{"compound": "barium niobium tungsten oxide (BaNb₂WO₆)", "space_group": "P6̄2m", "method": "G0W0 with spin-orbit coupling", "calculated band gap [eV]": 2.34}
{"compound": "BiSbO₂S", "space_group": "P2₁/m", "method": "G0W0 with spin-orbit coupling", "calculated band gap [eV]": 2.01}